First-principles data

Q: What does r²SCAN+rVV10 give for a single Zn adatom on Ta(110)?
A: The nearest-neighbour distance to Ta at the saddle point for the most facile hop is 2.63 Å, the transition-state height above the clean surface's topmost atom, for the lowest-barrier hop is 2.13 Å, the Bader charge at the transition state for the most favourable hop is -0.17 e and the absolute value of the Hirshfeld-projected spin moment on the adatom, easiest-hop TS is 0.00 μB.